Relaxed structures from a DFT study of interstitial O near the interface of amorphous HfO2 on monolayer WS2

They can include metastable forms and reference structures, such as a clean host or a free molecule. Learned potentials proposed many of the starting structures, and made any amorphous part.

A periodic cell (H8Hf46O97S32W16, charge -1, net moment 1 μB), relaxed in r2SCAN+rVV10:
199
Lattice="12.6808 0 0 0 10.9819 0 0 0 19.6542" pbc="T T T"
S 10.901 7.008 1.447
S 12.496 9.774 1.44
S 1.39 1.538 1.478
S 4.542 1.545 1.487
S 7.713 1.536 1.465
S 10.901 1.542 1.478
S 2.969 4.282 1.512
S 6.13 4.272 1.485
S 9.317 4.259 1.477
S 12.491 4.269 1.478
S 1.395 7.019 1.473
S 4.54 7.04 1.5
S 7.709 7.021 1.461
S 2.98 9.782 1.476
S 6.132 9.784 1.493
S 9.313 9.793 1.464
W 6.136 0.626 3.046
W 9.306 0.63 3.028
W 12.479 0.61 3.028
W 7.724 3.362 3.036
W 6.136 6.113 3.041
W 9.305 6.107 3.014
W 12.486 6.106 3.031
W 1.388 8.854 3.024
W 7.721 8.856 3.025
W 10.91 8.851 2.998
W 2.963 0.625 3.052
W 1.383 3.36 3.062
W 4.555 3.365 3.063
W 10.902 3.363 3.05
W 2.971 6.115 3.063
W 4.556 8.866 3.056
S 1.356 1.517 4.6
S 4.552 1.531 4.621
S 7.723 1.533 4.602
S 10.885 1.519 4.609
S 2.974 4.281 4.634
S 6.15 4.288 4.611
S 9.312 4.292 4.594
S 12.477 4.289 4.616
S 1.379 7.032 4.609
S 4.565 7.034 4.619
S 7.73 7.029 4.59
S 10.881 7.025 4.561
S 2.958 9.773 4.61
S 6.152 9.774 4.615
S 9.322 9.757 4.561
S 12.483 9.751 4.571
H 7.841 3.733 6.732
H 8.934 10.319 6.793
H 11.294 7.369 6.932
O 2.544 1.861 7.133
O 11.913 10.549 7.339
O 12.152 2.428 7.407
O 12.15 7.443 7.372
O 8.127 3.188 7.476
O 3.591 6.578 7.515
O 9.134 10.929 7.512
O 1.521 4.63 7.6
H 6.439 5.382 7.642
O 4.365 9.528 7.652
O 5.241 3.894 7.801
O 7.09 6.094 7.783
Hf 10.797 1.124 7.879
O 1.887 9.524 7.918
O 10.87 5.063 7.995
Hf 3.119 0.241 8.112
O 5.132 0.968 8.102
Hf 3.516 4.737 8.222
Hf 1.173 2.667 8.333
Hf 12.663 5.662 8.529
O 7.5 9.023 8.521
Hf 12.621 9.175 8.468
Hf 6.403 2.531 8.685
Hf 3.255 8.082 8.68
Hf 5.832 10.157 8.944
Hf 9.368 4.299 9.056
O 1.233 7.272 9.126
O 9.779 2.348 9.225
O 1.436 0.884 9.317
O 7.339 0.687 9.392
Hf 7.23 7.161 9.419
O 10.604 8.648 9.415
Hf 9.049 10.072 9.53
O 2.91 3.188 9.563
O 5.257 7.902 9.582
O 10.802 0.246 9.703
O 0.334 4.019 9.776
O 7.441 4.045 9.758
O 9.041 6.199 9.817
O 3.824 10.595 9.956
O 3.587 5.549 10.057
O 0.523 9.533 10.408
O 11.975 6.258 10.503
O 5.745 2.457 10.651
O 3.034 8.109 10.835
Hf 10.215 7.381 10.94
O 8.433 8.52 10.865
O 12.227 2.208 11.041
O 10.337 4.018 11.015
O 6.143 10.081 10.965
O 6.557 6.191 11.12
Hf 0.999 0.478 11.242
Hf 10.163 1.717 11.194
Hf 0.845 7.692 11.18
O 8.836 10.969 11.345
Hf 2.969 3.881 11.438
Hf 4.599 6.724 11.354
Hf 6.811 0.952 11.51
Hf 12.212 4.339 11.623
Hf 6.827 4.136 11.662
O 8.193 2.457 11.816
Hf 4.126 9.94 11.803
O 1.505 5.266 11.912
O 4.8 4.512 12.108
O 11.665 8.177 12.13
O 1.962 2.146 12.156
O 12.015 0.443 12.314
O 2.21 10.307 12.435
O 5.2 8.383 12.57
O 4.932 0.555 12.76
Hf 8.185 9.322 12.791
O 8.326 4.726 13.006
O 9.285 7.349 12.953
O 1.476 7.836 13.021
O 3.621 6.519 13.133
O 10.026 1.745 13.291
O 7.367 0.087 13.383
O 6.354 2.946 13.51
O 12.413 3.453 13.459
O 9.923 9.73 13.542
O 12.149 6.025 13.575
O 2.911 3.906 13.73
Hf 1.822 5.976 13.993
Hf 8.522 2.945 14.114
O 6.041 5.844 14.131
Hf 11.07 7.861 14.07
Hf 11.115 0.281 14.17
Hf 1.42 2.494 14.2
Hf 1.631 9.403 14.345
Hf 4.846 4.163 14.422
Hf 8.069 6.253 14.374
Hf 4.898 7.521 14.404
O 7.182 8.304 14.414
Hf 5.884 0.844 14.552
O 12.273 9.495 14.572
O 1.779 0.471 14.713
O 3.577 9.067 14.85
Hf 11.571 4.702 15.13
O 10.003 6.127 15.121
O 4.568 2.223 15.246
O 12.45 1.632 15.387
O 10.156 3.23 15.418
O 0.988 4.518 15.353
O 3.577 5.83 15.432
O 1.45 7.455 15.351
O 7.518 1.754 15.521
O 7.86 4.476 15.462
O 5.668 10.271 15.738
O 10.115 0.492 15.855
O 9.924 8.662 15.903
O 2.206 2.504 16.209
O 12.001 6.553 16.292
O 5.24 7.722 16.404
O 5.325 4.305 16.547
O 7.844 6.871 16.479
Hf 7.067 8.815 16.573
O 1.634 9.598 16.633
Hf 1.229 0.641 16.761
Hf 3.886 9.459 16.876
Hf 11.178 2.045 17.019
O 11.799 4.061 17.134
Hf 10.187 7.045 17.093
Hf 4.195 2.348 17.206
Hf 0.831 7.674 17.209
O 8.056 10.441 17.2
Hf 1.193 3.928 17.327
Hf 7.227 4.967 17.265
O 12.034 0.043 17.439
O 3.289 0.445 17.429
Hf 3.804 5.938 17.409
Hf 10.228 10.116 17.395
Hf 7.757 1.49 17.478
O 1.611 5.876 17.834
O 3.064 7.847 17.812
O 5.821 1.493 17.957
O 0.46 2.164 18.048
O 11.625 8.358 17.951
O 7.864 3.366 18.131
O 3.242 3.969 18.056
O 9.733 1.216 18.221
O 9.179 5.592 18.204
O 5.644 9.349 18.168
O 8.983 8.427 18.284
O 5.667 5.968 18.47
H 5.86 10.216 18.544
H 9.552 4.795 18.596
H 5.843 6.791 18.943
H 8.854 8.182 19.205

A periodic cell (H8Hf46O97S32W16), relaxed in r2SCAN+rVV10:
199
Lattice="12.6808 0 0 0 10.9819 0 0 0 19.6542" pbc="T T T"
S 1.129 1.906 1.43
S 7.381 1.911 1.411
S 10.611 1.919 1.428
S 12.216 4.646 1.424
S 10.604 7.343 1.43
S 1.111 7.375 1.431
S 7.412 7.358 1.443
S 2.689 10.137 1.439
S 9 10.109 1.374
S 12.206 10.113 1.374
S 4.253 1.902 1.452
S 2.69 4.639 1.472
S 5.836 4.617 1.483
S 8.982 4.639 1.455
S 4.263 7.38 1.459
S 5.825 10.146 1.457
W 8.962 0.955 2.919
W 10.609 9.207 2.939
W 2.678 0.985 3.019
W 5.837 0.984 3.013
W 12.231 0.95 2.952
W 1.095 3.719 3.018
W 4.261 3.713 3.038
W 7.427 3.713 3.025
W 10.603 3.781 2.984
W 2.686 6.472 3.023
W 5.84 6.463 3.028
W 9.004 6.462 3.011
W 12.204 6.465 2.999
W 1.092 9.211 2.98
W 4.261 9.212 3.017
W 7.423 9.203 2.974
S 10.568 1.877 4.339
S 10.603 7.402 4.541
S 9.02 10.121 4.481
S 12.175 10.115 4.511
S 1.073 1.88 4.57
S 4.262 1.881 4.595
S 7.442 1.868 4.566
S 2.676 4.639 4.593
S 5.848 4.638 4.599
S 9.018 4.64 4.587
S 12.191 4.644 4.578
S 1.096 7.396 4.567
S 4.263 7.392 4.595
S 7.429 7.397 4.575
S 2.668 10.128 4.572
S 5.856 10.123 4.571
O 10.391 1.861 5.835
H 8.859 10.046 6.815
O 2.56 1.635 7.157
H 11.297 7.067 7.178
H 9.136 3.058 7.263
O 12.219 7.166 7.449
O 12.157 10.45 7.448
H 6.485 5.213 7.467
O 9.373 10.501 7.484
O 6.83 6.114 7.599
O 3.771 6.412 7.574
Hf 10.93 0.957 7.7
O 1.77 4.436 7.7
O 4.519 9.39 7.654
O 12.268 2.335 7.823
O 5.481 3.65 7.763
O 2.034 9.395 7.968
Hf 3.266 0.075 8.138
O 9.02 2.6 8.111
O 5.305 0.838 8.153
Hf 3.787 4.563 8.26
O 11.132 4.731 8.434
Hf 1.395 2.516 8.488
Hf 0.079 8.942 8.5
Hf 0.246 5.492 8.628
O 7.582 8.81 8.551
Hf 6.69 2.348 8.718
Hf 3.429 7.942 8.714
Hf 5.968 10.018 8.987
O 1.442 7.182 9.118
O 7.548 0.473 9.334
Hf 7.283 6.883 9.315
O 1.642 0.769 9.502
O 9.194 6.206 9.454
O 10.79 8.624 9.457
Hf 9.146 9.858 9.495
O 10.567 0.472 9.588
O 3.227 2.996 9.586
O 7.53 4.184 9.626
Hf 9.668 4.191 9.662
O 5.357 7.795 9.687
O 3.941 10.384 9.957
O 0.872 3.981 10.118
O 3.718 5.404 10.114
O 12.251 6.28 10.446
O 0.597 9.41 10.43
O 6.003 2.317 10.584
O 11.214 3.001 10.665
O 3.152 7.952 10.923
O 8.543 8.32 10.88
Hf 10.289 7.15 10.969
O 6.244 10.11 11.016
O 8.612 2.471 11.115
O 6.646 6.033 11.161
Hf 1.03 7.574 11.232
Hf 1.15 0.239 11.347
Hf 10.334 1.396 11.399
Hf 2.83 3.834 11.368
Hf 4.71 6.585 11.433
O 8.934 10.746 11.406
O 10.309 5.14 11.46
Hf 7.135 0.874 11.56
Hf 6.907 3.979 11.597
Hf 12.231 4.487 11.712
Hf 4.288 9.829 11.816
O 1.556 5.421 12.004
O 1.838 2.084 12.12
O 4.891 4.283 12.215
O 11.73 8.012 12.159
O 12.077 0.543 12.278
O 2.337 10.151 12.481
O 5.385 8.283 12.553
Hf 8.281 9.133 12.78
O 4.862 0.42 12.875
O 9.329 7.236 13.039
O 6.874 2.344 13.13
O 8.262 4.528 13.097
O 1.576 7.786 13.113
O 3.803 6.382 13.309
O 9.883 1.551 13.389
O 12.379 3.416 13.431
O 7.379 10.797 13.409
O 2.809 3.88 13.644
O 10.018 9.634 13.553
O 12.272 5.988 13.725
Hf 1.837 5.936 14.068
Hf 11.124 7.794 14.076
Hf 11.197 0.17 14.224
Hf 1.397 2.438 14.18
Hf 8.595 2.88 14.34
O 6.093 5.776 14.266
Hf 4.664 4.327 14.438
Hf 8.136 6.139 14.442
Hf 5.112 7.576 14.428
Hf 1.716 9.316 14.429
Hf 5.962 0.75 14.498
O 7.257 8.167 14.467
O 12.343 9.431 14.583
O 1.813 0.402 14.687
O 3.663 8.966 14.889
O 4.805 2.359 15.133
Hf 11.631 4.644 15.247
O 10.082 6.056 15.187
O 12.515 1.583 15.394
O 1.006 4.411 15.38
O 10.261 3.131 15.528
O 1.476 7.396 15.452
O 7.559 1.682 15.611
O 7.925 4.401 15.585
O 3.467 5.584 15.574
O 5.773 10.168 15.744
O 10.219 0.4 15.892
O 9.988 8.606 15.957
O 2.337 2.457 16.149
O 5.326 7.647 16.436
O 12.077 6.406 16.482
O 7.929 6.804 16.541
Hf 7.176 8.764 16.63
O 5.371 4.33 16.668
O 1.73 9.537 16.68
Hf 1.356 0.581 16.752
Hf 3.986 9.376 16.906
Hf 11.294 1.95 17.083
Hf 4.314 2.339 17.132
O 11.904 3.946 17.23
Hf 10.26 6.995 17.154
O 3.421 0.396 17.34
Hf 1.306 3.846 17.343
Hf 0.914 7.593 17.317
O 8.139 10.396 17.268
Hf 7.266 4.944 17.375
Hf 10.324 10.051 17.449
Hf 3.872 5.832 17.517
O 12.142 10.964 17.457
Hf 7.809 1.436 17.564
O 1.702 5.78 17.934
O 3.14 7.773 17.853
O 5.866 1.445 17.975
O 0.625 2.069 18.05
O 11.7 8.333 18.001
O 3.321 3.841 18.128
O 7.892 3.321 18.218
O 9.28 5.513 18.235
O 5.75 9.244 18.212
O 9.821 1.155 18.261
O 9.053 8.374 18.34
H 9.672 4.701 18.573
O 5.735 6.023 18.561
H 5.961 10.089 18.634
H 5.882 6.914 18.908
H 8.903 8.137 19.259

A periodic cell (H8Hf46O97S32W16, charge +1, net moment 1 μB), relaxed in HSE06+D3(BJ):
199
Lattice="12.6808 0 0 0 10.9819 0 0 0 19.6542" pbc="T T T"
S 1.313 1.464 1.511
S 4.471 1.47 1.509
S 7.638 1.465 1.492
S 10.834 1.468 1.52
S 2.892 4.204 1.522
S 6.057 4.2 1.503
S 9.246 4.188 1.507
S 12.413 4.194 1.501
S 1.316 6.948 1.483
S 7.641 6.948 1.483
S 10.825 6.936 1.471
S 4.466 6.963 1.514
S 2.908 9.715 1.487
S 6.062 9.715 1.51
S 9.239 9.717 1.493
S 12.423 9.716 1.468
W 9.225 0.552 3.039
W 7.647 3.293 3.046
W 6.064 6.038 3.046
W 9.231 6.035 3.029
W 12.413 6.036 3.034
W 1.319 8.782 3.022
W 4.484 8.79 3.049
W 7.645 8.778 3.032
W 10.841 8.777 3.008
W 12.416 0.537 3.059
W 2.894 0.552 3.06
W 6.06 0.554 3.058
W 1.311 3.292 3.069
W 4.48 3.295 3.065
W 10.828 3.297 3.068
W 2.893 6.041 3.055
S 9.248 9.672 4.544
S 10.798 1.444 4.598
S 1.307 1.459 4.612
S 4.476 1.464 4.616
S 7.645 1.467 4.601
S 2.901 4.221 4.615
S 6.07 4.216 4.602
S 9.229 4.218 4.601
S 12.41 4.227 4.607
S 1.308 6.962 4.591
S 4.484 6.958 4.601
S 7.654 6.956 4.584
S 10.812 6.953 4.559
S 2.896 9.688 4.586
S 6.073 9.696 4.605
S 12.421 9.668 4.566
H 8.916 10.06 6.7
H 11.123 7.218 6.983
O 11.929 2.494 7.216
H 8.978 3.427 7.16
O 11.732 10.598 7.242
O 1.877 10.881 7.274
O 2.616 2.619 7.428
H 6.274 5.486 7.431
O 11.967 7.421 7.396
O 9.012 10.741 7.371
Hf 10.573 1.15 7.517
O 1.702 9.621 7.543
O 6.796 6.293 7.557
O 1.485 4.88 7.659
O 3.646 6.512 7.747
O 8.89 2.808 7.9
O 5.375 3.91 7.87
O 5.304 1.178 8.219
O 4.092 9.958 8.163
Hf 0.788 2.995 8.275
Hf 3.538 4.556 8.303
O 11.107 4.908 8.443
Hf 12.343 9.21 8.411
Hf 3.313 1.128 8.618
O 7.499 8.949 8.571
Hf 6.708 2.683 8.689
Hf 0.116 5.911 8.671
Hf 3.272 8.168 8.656
Hf 5.928 10.215 8.876
O 1.225 7.697 9.006
O 7.494 0.639 9.32
O 1.101 1.345 9.311
Hf 7.215 6.973 9.306
O 10.41 0.707 9.432
O 10.632 8.811 9.434
O 9.164 6.426 9.482
Hf 9.009 10.05 9.466
O 7.534 4.451 9.613
O 5.263 7.993 9.558
Hf 9.663 4.397 9.707
O 3.325 2.96 9.776
O 0.657 4.25 9.931
O 3.634 5.431 10.229
O 0.393 9.844 10.203
O 3.105 0.247 10.438
O 6.028 2.55 10.541
O 11.176 3.165 10.634
O 12.297 6.593 10.574
O 3.028 8.253 10.739
O 5.704 10.591 10.788
O 8.453 8.509 10.915
O 8.593 2.653 11.01
Hf 10.23 7.327 11.033
O 6.463 6.185 11.125
Hf 1.137 0.582 11.168
Hf 0.873 8.15 11.216
Hf 10.32 1.549 11.348
Hf 4.574 6.907 11.293
Hf 7.108 1.043 11.448
O 10.321 5.33 11.425
O 8.879 10.908 11.366
Hf 3.048 3.886 11.576
Hf 6.878 4.144 11.623
Hf 12.276 4.649 11.723
Hf 3.988 10.169 11.918
O 1.555 5.236 12.094
O 12.029 0.735 12.217
O 1.791 2.265 12.16
O 11.636 8.35 12.157
O 4.956 4.185 12.378
O 1.927 10.11 12.405
O 5.176 8.558 12.472
Hf 8.277 9.27 12.822
O 9.318 7.366 13.033
O 1.519 7.801 13.034
O 4.481 0.582 13.127
O 6.9 2.385 13.066
O 8.234 4.647 13.082
O 3.779 6.486 13.153
O 7.08 10.815 13.163
O 9.815 1.673 13.318
O 12.305 3.528 13.426
O 9.949 9.81 13.598
O 12.184 6.113 13.656
O 2.876 3.92 13.768
Hf 1.836 6.016 14.021
Hf 11.082 7.922 14.115
Hf 11.192 0.343 14.171
Hf 1.352 2.552 14.195
O 6.055 5.932 14.229
Hf 8.564 2.983 14.341
Hf 5.044 7.711 14.33
O 7.202 8.284 14.408
Hf 1.607 9.391 14.396
Hf 5.913 0.855 14.478
Hf 4.701 4.428 14.536
Hf 8.084 6.257 14.45
O 12.266 9.567 14.575
O 1.725 0.482 14.67
O 3.573 9.07 14.815
O 4.84 2.455 15.212
Hf 11.592 4.744 15.199
O 10.022 6.137 15.182
O 0.975 4.512 15.343
O 12.469 1.709 15.389
O 1.368 7.496 15.383
O 10.211 3.235 15.497
O 7.819 4.502 15.549
O 3.47 5.797 15.505
O 7.547 1.74 15.569
O 5.727 10.27 15.69
O 10.21 0.508 15.849
O 10.003 8.658 15.912
O 2.285 2.529 16.148
O 12.022 6.493 16.442
O 5.247 7.782 16.359
O 7.866 6.914 16.513
O 5.313 4.484 16.647
Hf 7.07 8.865 16.62
O 1.672 9.62 16.646
Hf 1.3 0.667 16.737
Hf 3.903 9.456 16.851
Hf 11.25 2.045 17.079
Hf 4.253 2.384 17.157
O 11.862 4.037 17.182
Hf 10.222 7.072 17.157
O 8.103 10.47 17.184
O 3.358 0.476 17.331
Hf 1.253 3.93 17.323
Hf 0.862 7.676 17.271
O 12.095 0.08 17.446
Hf 7.23 5.042 17.377
Hf 10.288 10.142 17.388
Hf 7.771 1.507 17.544
Hf 3.823 5.937 17.484
O 3.08 7.866 17.816
O 1.663 5.869 17.874
O 5.83 1.515 17.972
O 0.571 2.162 18.038
O 11.666 8.404 17.97
O 3.273 3.943 18.075
O 9.765 1.222 18.225
O 7.848 3.394 18.159
O 5.651 9.403 18.158
O 9.191 5.623 18.259
O 9.035 8.48 18.3
O 5.69 6.067 18.542
H 5.827 10.273 18.536
H 9.558 4.842 18.679
H 5.845 6.83 19.103
H 8.932 8.335 19.241

A periodic cell (H8Hf46O97S32W16, charge +1, net moment 1 μB), relaxed in HSE06+D3(BJ):
199
Lattice="12.6808 0 0 0 10.9819 0 0 0 19.6542" pbc="T T T"
S 12.536 9.752 1.446
S 1.421 1.512 1.494
S 4.576 1.52 1.496
S 7.736 1.51 1.469
S 10.94 1.512 1.488
S 6.158 4.244 1.497
S 9.349 4.231 1.49
S 12.524 4.237 1.49
S 2.999 4.251 1.524
S 1.425 6.988 1.48
S 4.567 7.007 1.515
S 7.743 6.985 1.472
S 10.933 6.97 1.455
S 3.016 9.757 1.471
S 6.168 9.757 1.49
S 9.348 9.753 1.461
W 3 0.595 3.042
W 6.166 0.596 3.04
W 9.33 0.592 3.004
W 12.519 0.579 3.031
W 7.752 3.334 3.03
W 10.933 3.336 3.046
W 6.169 6.081 3.041
W 9.337 6.077 3.014
W 12.518 6.076 3.027
W 1.428 8.826 3.011
W 4.592 8.837 3.036
W 7.754 8.822 3.011
W 10.948 8.817 2.983
W 1.416 3.331 3.063
W 4.586 3.338 3.061
W 2.997 6.085 3.059
S 10.917 7 4.546
S 9.36 9.717 4.517
S 12.52 9.715 4.541
S 1.407 1.489 4.598
S 4.582 1.502 4.603
S 7.757 1.505 4.576
S 10.897 1.481 4.564
S 3.003 4.259 4.616
S 6.181 4.257 4.595
S 9.337 4.256 4.583
S 12.509 4.262 4.596
S 1.409 7.009 4.588
S 4.593 7.008 4.596
S 7.763 7.003 4.571
S 3.009 9.741 4.57
S 6.184 9.74 4.588
H 8.875 10.025 6.684
H 8.879 3.437 7.114
H 11.146 7.298 7.055
O 1.547 9.477 7.067
O 11.839 2.443 7.22
O 11.539 10.546 7.178
O 8.858 10.727 7.34
H 6.239 5.528 7.38
O 12.007 7.458 7.45
Hf 10.444 1.138 7.463
O 2.433 2.607 7.477
O 6.811 6.288 7.551
O 3.675 6.383 7.601
O 1.425 4.88 7.696
O 5.319 3.847 7.816
O 1.509 10.551 7.807
O 8.814 2.813 7.852
O 5.16 1.132 8.207
Hf 3.478 4.498 8.246
O 4.022 9.716 8.222
Hf 0.601 3.057 8.357
Hf 12.419 9.326 8.381
O 11.263 4.798 8.518
O 7.408 8.935 8.599
Hf 3.169 1.174 8.688
Hf 6.649 2.669 8.67
Hf 0.152 5.995 8.703
Hf 3.415 7.888 8.786
Hf 5.854 10.237 8.817
O 1.315 7.744 9.054
O 7.419 0.666 9.282
Hf 7.229 6.927 9.323
O 10.33 0.728 9.388
O 1.023 1.433 9.411
O 9.218 6.392 9.415
O 10.634 8.849 9.407
Hf 8.975 10.021 9.428
O 7.512 4.445 9.593
Hf 9.67 4.383 9.708
O 5.269 7.733 9.656
O 3.352 2.937 9.784
O 0.782 4.261 10.071
O 3.526 5.508 10.128
O 0.348 9.853 10.256
O 3.042 0.214 10.453
O 5.985 2.555 10.525
O 11.186 3.154 10.636
O 12.301 6.621 10.587
O 5.66 10.549 10.744
O 3.073 8.163 10.895
O 8.453 8.481 10.88
O 8.576 2.663 10.99
Hf 10.239 7.352 10.999
Hf 1.09 0.569 11.222
O 6.582 6.172 11.199
Hf 0.907 8.171 11.249
Hf 10.283 1.538 11.324
O 8.825 10.896 11.318
Hf 7.055 1.03 11.413
O 10.304 5.337 11.408
Hf 4.63 6.697 11.448
Hf 2.871 3.933 11.507
Hf 6.857 4.136 11.602
Hf 12.248 4.679 11.761
Hf 3.955 10.047 11.861
O 1.512 5.341 12.144
O 11.973 0.733 12.231
O 1.738 2.278 12.168
O 4.853 4.455 12.216
O 11.604 8.352 12.161
O 1.891 10.068 12.419
O 5.236 8.493 12.457
Hf 8.232 9.258 12.796
O 6.8 2.404 13.025
O 9.287 7.362 13.016
O 4.425 0.447 13.123
O 8.203 4.63 13.078
O 1.428 7.808 13.107
O 7.053 10.829 13.135
O 9.752 1.665 13.292
O 3.739 6.543 13.334
O 12.271 3.535 13.434
O 9.892 9.817 13.583
O 2.851 3.921 13.71
O 12.122 6.109 13.683
Hf 1.787 6.036 14.086
Hf 11.037 7.933 14.1
Hf 11.134 0.348 14.175
Hf 1.32 2.561 14.207
O 6.013 5.977 14.24
Hf 8.511 2.969 14.327
Hf 5.838 0.83 14.446
Hf 8.057 6.251 14.438
Hf 5.075 7.816 14.369
O 7.221 8.295 14.432
Hf 1.559 9.394 14.431
Hf 4.634 4.492 14.541
O 12.214 9.584 14.579
O 1.689 0.486 14.674
O 3.518 9.051 14.858
O 4.794 2.473 15.159
Hf 11.539 4.737 15.22
O 9.985 6.145 15.192
O 12.429 1.708 15.389
O 0.923 4.495 15.35
O 1.305 7.499 15.445
O 7.49 1.72 15.534
O 10.157 3.229 15.487
O 7.774 4.495 15.532
O 3.341 5.675 15.604
O 5.7 10.199 15.628
O 10.159 0.515 15.855
O 9.974 8.664 15.916
O 2.254 2.535 16.146
O 5.214 7.762 16.407
O 11.978 6.455 16.514
O 7.834 6.9 16.512
O 5.274 4.474 16.638
Hf 1.268 0.668 16.743
Hf 7.05 8.855 16.654
O 1.624 9.62 16.687
Hf 3.855 9.437 16.883
Hf 11.213 2.032 17.085
Hf 4.225 2.395 17.121
O 11.821 4.011 17.19
Hf 10.171 7.072 17.161
O 8.068 10.475 17.173
O 3.334 0.476 17.307
Hf 1.216 3.927 17.335
Hf 0.807 7.662 17.327
O 12.053 0.079 17.447
Hf 7.197 5.033 17.366
Hf 10.248 10.14 17.396
Hf 7.742 1.507 17.509
Hf 3.775 5.912 17.535
O 5.8 1.499 17.924
O 1.612 5.851 17.936
O 3.032 7.849 17.851
O 0.547 2.153 18.044
O 11.602 8.412 17.992
O 7.821 3.386 18.143
O 3.24 3.915 18.098
O 9.726 1.215 18.23
O 5.609 9.469 18.153
O 9.148 5.62 18.262
O 8.946 8.477 18.288
H 5.77 10.37 18.466
O 5.665 6.015 18.558
H 9.519 4.845 18.691
H 5.82 6.721 19.189
H 8.821 8.318 19.224
